{"compound": "Ni(C₂H₅)Cl(a) → NiCl(a) + C₂H₅(a) on the nickel (111) surface", "method": "r2SCAN+rVV10//rev-vdW-DF2", "remark": "this method puts whole depositions too far uphill", "surface reaction energy ΔE, each adsorbate in its own cell [eV]": 0.27}
{"compound": "Sc atom inserted into amorphous Al₂O₃", "system": "charge state +3, averaged over cells", "method": "r2SCAN+rVV10 on r2SCAN geometries", "remark": "not checked against measurements; a learned potential made the glass; a lower path may be missing", "migration barrier over 10 Å from the lowest-energy site [eV]": 3.99}
{"compound": "the first transition state in the aqueous cleavage of the Si-N bond of Si(OH)3-NHSiH3 (a cluster model of silicon nitride) by NH3", "system": "3 further explicit waters, etchant at 1 mol/L, associative path; at this point: Si-O forms and H transfer", "method": "B3LYP-D4/C-PCM", "Si–N(leaving group) distance [angstrom]": 1.730, "modulus of the imaginary frequency ω_i [cm⁻¹]": 433, "interatomic distance r(Si-O) for the developing bond [angstrom]": 1.965, "entering group–reaction centre–leaving group angle [degrees]": 88}
{"compound": "Si₃Ge (P-4m2) with a substitutional Ga concentration of 7.5×10²⁰/cm³ (6.25% of Ge lattice sites)", "system": "atomically ordered alloy, neutral dopants on a regular lattice, r2SCAN cell of the dopant-free crystal, SOC off", "method": "LAK on r2SCAN geometries", "remark": "not checked against measurements", "E_VBM − E_F [eV]": 0.269, "Fermi level position below the conduction band minimum [eV]": 1.154}
{"compound": "gas-phase reaction SiI3OCH(CH3)2 → CH3CHCH2 + SiI3OH", "method": "ωB97M-V//PBE0-D3(BJ)", "remark": "this method missed its lab check on main-group barriers", "transition-state enthalpy relative to reactants at 298 K, one step [kJ/mol]": 215.5}
{"compound": "rutile-phase TiO₂ doped substitutionally with 1 Mg in place of Ti and interstitially with 2 H per 8 formula units", "system": "minimum-energy configuration among those examined, no residual stress, sp. gr. Cm, rutile parent-cell axes (a ≤ b)", "method": "DFT (PBEsol)", "remark": "the same calculation in r2SCAN+rVV10 missed its lab check; undoped rutile TiO2 comes out much too soft", "frequency of the a-polarised soft phonon [cm⁻¹]": 220, "frequency of the b-polarised soft phonon [cm⁻¹]": 182, "soft-mode frequency (E ∥ c) [cm⁻¹]": 106, "fraction of the a-axis ionic permittivity due to the soft mode": 0.15, "relative contribution of the soft mode to the lattice dielectric constant along b": 0.10, "fractional soft-mode contribution to ε_ion along c": 0.41}
{"compound": "SiMe3(NEt2) adsorbed on amorphous HfO2 with 6.7 OH per nm²", "system": "associative (non-dissociative) adsorption at 0.84 nm⁻²", "method": "r2SCAN+rVV10", "remark": "one small patch, and a learned potential made the glass", "deformation energy of the substrate [eV]": 0.07, "adsorbate deformation energy [eV]": 0.11, "interaction energy of the deformed adsorbate and surface [eV]": -1.28, "nonlocal dispersion component of E_ads [eV]": -0.60}
{"compound": "SiI₃N(C(CH₃)(NCH(CH₃)₂))(CH(CH₃)₂) on the Ni/Si-terminated NiSi(111) surface", "method": "detailed balance with unit sticking on r2SCAN+rVV10//rev-vdW-DF2", "remark": "the same calculation in rev-vdW-DF2 missed its lab check on binding energies; a lower, chelated state may have been missed", "log10(k_d/s⁻¹) for desorption at 200 °C": 11.2, "log10(k_d/s⁻¹) for desorption at 300 °C": 12.7, "log10(k_d/s⁻¹) for desorption at 400 °C": 13.8}
{"compound": "clean Ru(0001) surface", "system": "reaction [CH3S]* + HfCp(NMe2)3 → NMe2* + [CH3S]Hf(C5H5)(NMe2)2 (HfCp(NMe2)3 = (cyclopentadienyl)tris(dimethylamido)hafnium) at a full inhibitor layer of methanethiol (bound by MeSH → CH3S* + ½ H2; 6.3 per nm²), A = 1.57 nm², P = 10 Pa", "method": "transition-state theory on r2SCAN+rVV10", "remark": "not checked against measurements; from a constrained structure, not a true saddle; the final products' energy is unknown; with estimated vibrations", "base-10 logarithm of the per-site net rate in s⁻¹ at 150 °C, assuming no competing reactions": -34.6, "base-10 logarithm of the per-site net rate in s⁻¹ at 250 °C, assuming no competing reactions": -29.3, "base-10 logarithm of the per-site net rate in s⁻¹ at 350 °C, assuming no competing reactions": -25.7}
{"compound": "gas-phase CH₄ activation by RhCl(PF₃)₂ through oxidative addition to yield RhH(CH₃)Cl(PF₃)₂", "method": "PW6B95-D3(BJ)//ωB97X-D3(BJ)", "remark": "the same calculation in ωB97M-V missed its lab check on activation energies; part of the path wasn't followed, so the barrier may be higher", "enthalpy barrier at 298 K with respect to the free reactants on the singlet potential energy surface [kJ/mol]": 64.0}
{"compound": "β-Si3N4", "space_group": "P63/m", "system": "S on N's site, 2c (on the threefold axis) N site, charge +1, no free-carrier scattering, averaged over directions", "method": "r2SCAN + T-matrix and Boltzmann transport", "remark": "this method missed its lab check on dopants that give free carriers; the defect's scattering is probably a little low; this method makes the pure crystal's conductivity far too high; a defect's relative effect may be much too large", "defect concentration for a 10% reduction in lattice thermal conductivity at 300 K [cm^-3]": 1e+19, "defect concentration for a 50% reduction in lattice thermal conductivity at 300 K [cm^-3]": 1.9e+20}
{"compound": "single Cr atom on free-standing monolayer 1H-WSe₂ with a single W vacancy", "method": "RPBE on r2SCAN+rVV10 geometries", "remark": "the same calculation in r2SCAN+rVV10 missed its lab check", "binding strength at the deepest site, measured from the isolated atom (positive if bound) [eV]": 8.37, "energy relative to an adatom on the pristine sheet at its deepest site [eV]": -7.96}
{"compound": "β-Ga₂O₃:Ti (C2/m) with [Ti] = 3.2×10²¹ cm⁻³ (8.33% of the Ga sites)", "system": "ordered neutral dopants, site CN = 6 (O neighbors), undoped-host lattice (r2SCAN), w/o SOC", "method": "LAK on r2SCAN geometries", "remark": "not checked against measurements; one dopant per cell can't show mixed charge states", "number of free carriers per dopant atom in the host bands": 0.00}
{"compound": "grain-boundary O in bcc W, S3 (112)[11̄0] symmetric tilt boundary", "system": "one segregated atom for every 0.74 nm² of boundary", "method": "RPBE", "remark": "only its sign in r2SCAN was checked against measurements", "Δ(2γ_int) per solute atom in the Rice-Wang model, solute at its most stable site on either fracture surface (negative = embrittling) [eV]": -3.86}
{"compound": "wet-etch step in which aqueous OH⁻ breaks the Ge-Si bond of the SiGe cluster model GeH(SiH₃)F-SiH₃", "system": "plus 3 explicit H2O, etchant conc. 1 M, proceeding associatively", "method": "ωB97M-V/SMD//B3LYP-D4", "remark": "this method missed its lab check; in ωB97M-V/SMD it lies below a neighboring minimum, so is no barrier from that side", "ΔG(separated reactants → TS1) for Ge-O formation with 2 H transfers at 25 °C [kJ/mol]": 31.3}
{"compound": "surface step Co(CH₂CHCH₂)(CO)₃* + H* → Co(CO)₃* + CH₃CHCH₂* on the Co/Si-terminated (100) face of CoSi", "method": "harmonic transition-state theory on RPBE//rev-vdW-DF2", "remark": "the saddle is only one stage's, and another may be higher; DFT didn't follow the whole path", "log10 of the forward rate coefficient in s⁻¹ per surface site at 200 °C, for unit coverages of the reactants": 7.0, "log10 of the forward rate coefficient in s⁻¹ per surface site at 300 °C, for unit coverages of the reactants": 8.2, "log10 of the forward rate coefficient in s⁻¹ per surface site at 400 °C, for unit coverages of the reactants": 9.1, "log10 k_b (s⁻¹ per site, unit coverages) at 300 °C": -11.5}
{"compound": "otherwise H-covered Si(110)", "system": "reaction NH3(g) → NH2* + H* (dissociative adsorption) at two top atoms that surface each other across a trough (bare Si and bare Si), 1.25 nm² cell", "method": "HSE06-D3(BJ)//r2SCAN+rVV10", "remark": "not checked against measurements", "E_ads of the unreacted molecule (negative = bound) [eV]": -1.69, "energy of the product relative to the separated reactants [eV]": -2.46}
{"compound": "dissociative electron attachment to gas-phase Ge(OH) giving OH⁻ and Ge", "method": "ωB97M-V//ωB97X-D3(BJ)", "remark": "not checked against measurements; an atom's spin-orbit lowering may be too small", "thermochemical reaction threshold ΔE(0 K) [eV]": 2.50}
{"compound": "hydroxylated β-Ga2O3(010), with 5.8 terminal OH and 5.8 bridging OH per nm²", "system": "band of the O-H stretch of hydrogen-bonded OH bonded to two Ga (the 3rd highest in wavenumber of 4 such; 2 modes per cell), 1.4 nm² cell", "method": "r2SCAN+rVV10", "remark": "such values missed their lab check in r2SCAN+rVV10; noisy force constants", "harmonic vibrational frequency (intensity-weighted average) [cm⁻¹]": 3262, "harmonic wavenumber with deuterium substituted for hydrogen [cm⁻¹]": 2378}
{"compound": "a-InGaZnO₄ with 6.9 OH/nm²", "system": "reaction O-GaEt2* + H2O → O-GaEt(OH)* + C2H6 (co-reactant's ligand exchange; following O-H* + GaEt3 → O-GaEt2* + C2H6; the grafted Ga is bonded to two O of the surface), slab model with a 1.16 nm² lateral cell", "method": "rev-vdW-DF2//r2SCAN+rVV10", "remark": "not checked against measurements; one patch of a glass that a learned potential made", "ΔE_rxn from the separated reactants to the separated products [eV]": -0.87, "reaction energy at the most stable site found, from separated reactants to separated products [eV]": -1.12, "reaction energy ΔE, separated reactants → adsorbed products (before desorption) [eV]": -1.09, "desorption energy of the volatile product [eV]": 0.22}
{"compound": "gas-phase reaction AlCl2(hfac) → AlCl2 + hfac", "system": "hfac: hexafluoroacetylacetonato", "method": "PBE0-D3(BJ)", "remark": "not checked against measurements", "bond strength as the dissociation enthalpy at T = 298 K [kJ/mol]": 558.2, "ΔS of reaction at T = 298 K and p = 1 bar [J/(mol K)]": 221}
{"compound": "BMe3 adsorbed on bare Ir(111)", "system": "associative (non-dissociative) adsorption at 0.98 nm⁻²", "method": "r2SCAN+rVV10", "remark": "at best metastable, as a reacted form is lower in r2SCAN+rVV10", "net atoms-in-molecules (Bader) charge on the adsorbate [e]": 0.02, "work function shift upon adsorption [eV]": -1.14}
{"compound": "clean Si(001)-(2×1) surface", "system": "reaction Ge2H6(g) → Ge2H5* + H* (dissociative adsorption; Ge2H5 goes to the Ge atom and H to the Si atom) at the two atoms of one dimer (bare Si and bare Ge), slab model with a 2.36 nm² lateral cell", "method": "transition-state theory on rev-vdW-DF2//r2SCAN+rVV10", "remark": "r2SCAN+rVV10 missed its lab check on barriers; a barrierless path may exist", "log10 of the reaction rate per free site in s⁻¹ from the gas at 1 Torr and 400 °C": 3.0, "log10 of the reaction rate per free site in s⁻¹ from the gas at 1 Torr and 600 °C": 2.7, "log10 of the reaction rate per free site in s⁻¹ from the gas at 1 Torr and 800 °C": 2.5, "log10 of the reaction rate per free site in s⁻¹ from the gas at 1 Torr and 1000 °C": 2.5, "log10 k_ads→TS (k in s⁻¹) at 400 °C": 9.2, "log10 k_ads→TS (k in s⁻¹) at 600 °C": 9.9}
{"compound": "w-Al₀.₇₅Sc₀.₂₅N:Y with Y at 16.7% of cation sites", "system": "film orientation (0001), biaxial strain -3%, one Al₂₈Sc₁₂Y₈N₄₈ SQS, switching path: uniform, via layered hexagonal", "method": "DFT-LDA", "remark": "not checked against measurements", "ΔE_sw (switching barrier) [meV per formula unit]": 360.7, "ΔE(reversed − initial), same dopant site occupancy [meV per formula unit]": -2.8}